Task: estimate the r2SCAN+rVV10 result for the etch step (*O)SiF3 + NH3(g) → *OH + SiF3(NH2)(g) (NH3 breaking the last Si-O back bond; once the site has reacted with 1 HF) on α-quartz SiO2(0001) with 9.7 geminal silanols per nm² (1.44 nm² cell) (remark: not checked against measurements; a better way to the gas may need less).
Answer: E_des of the gaseous product 0.85 eV